Computed values

Nb (niobium) in #66, (001) facet, d_slab = 21.6 Å / hybrid DFT (HSE06) / electron work function: 4.65 eV; vs measured: Nb (bcc, Im-3m): work function = 4.02 eV (single crystal, (001) face)
Cu2Ni2Ru (10-11) in #166, d_slab = 6.6 Å / rev-vdW-DF2 / electron work function: 4.89 eV
F2O6P2Zr in #164, 2D slab, 1-layer / HSE06+D3 / electron affinity (EA): 3.08 eV
C2InZnZr4 in #187 / PET-OMat-S (machine-learned potential) / min. optical phonon freq. at Γ (imag. as negative): 48.17 1/cm